DFT results

Q: What does PBEsol on HSE06 geometries give for an As-site vacancy in gallium arsenide (charge 0, spin 1/2, about Cs symmetry, nucleus: As with 4 Ga at 2.45 to 2.46 Å, 6.28 Å from the atom with the most spin, mean of 2 alike) (remark: this charge is never the stable one; the isotropic part lacks core polarization; in a test radical the isotropic part was over 25% off the all-electron value)?
A: The isotropic part of the ⁷⁵As hyperfine interaction is 67.1 MHz and the axial hyperfine interaction parameter b for ⁷⁵As (where A∥ = a + 2b) is 4.97 MHz.